DFT results

Formula	Space group	Case	Theory	Density of broken bonds [per nm²]	Longitudinal elastic stiffness along the plane's normal [GPa]
silicon	Fd-3m, No. 227	cleavage along the (210) plane, cut between atomic planes 0.61 Å apart	r²SCAN	12.1	187